DFT results

cadmium germanium arsenide (CdGeAs2) (space group Pmm2) | r²SCAN (remark: doubtful: it includes the strain energy of another functional's geometry) | configurational energy (I-42d ordering taken as zero): 71.61 meV atom⁻¹
TaBiPb2O6 (space group Pmm2) | PBE (remark: doubtful) | directionally averaged hole effective mass (harmonic mean): 1.257 m0
hcp Rh (space group P63/mmc) | LDA | frequency of the lowest Γ-point optical mode (negative values denote imaginary frequencies): 160.1 cm^-1
CdZnW2O8 (space group P2), +1.6% biaxial strain in the (100) plane, other dimensions held | PBE (remark: doubtful) | conduction-band effective mass: 1.63 m0
Sn3S2Se (space group P-3m1), on the lattice of Pb3S2Se | PBEsol (remark: without LO-TO splitting) | highest optical phonon frequency at Γ: 205 cm^-1
Ta2NbTi2C5 (space group R3m), at 4.5 GPa | WC | DOS within ~0.2 eV of E_F: 0.305 states/eV per atom
FePtAuNi (space group Pmmm) | EAM (force field) (remark: not the ground state) | frequency of the lowest Γ-point optical mode (negative values denote imaginary frequencies): 91.93 cm^-1
CuAu-I-type Ga2AsSb, -2.4% biaxial strain in the (001) plane | MACE-MPA-0 (machine-learned potential) | strain energy per atom: 6.679 meV atom⁻¹ | direction-averaged in-plane stress σ_ip (positive for tension): -1.697 GPa